Calculations on AuFr₂Br [R3̄m] with r2SCAN+rVV10 yield a gold electric field gradient (Vzz) of 0.136 ×10²¹ V/m², an electric field gradient asymmetry η at the gold nucleus of 0.00, an absolute value of eQV_zz/h at the gold nucleus of 1.80 MHz and a max. NQR freq. (Au) of 0.898 MHz.
With r2SCAN+rVV10, we obtain for UHg₂RbCl₆ [P3̄m1] a mercury electric field gradient (Vzz) of -2.17 ×10²¹ V/m² and an electric field gradient asymmetry η at the mercury nucleus of 0.00.
With r2SCAN meta-GGA, we obtain for IrNi₃La₂Ge₄ [P4̄m2] an iridium electric field gradient (Vzz) of -7.28 ×10²¹ V/m² and an electric field gradient asymmetry η at the iridium nucleus of 0.00.
With r2SCAN meta-GGA, we obtain for AuMg₂Sc [P4mm] a gold electric field gradient (Vzz) of -9.29 ×10²¹ V/m² and an electric field gradient asymmetry η at the gold nucleus of 0.00.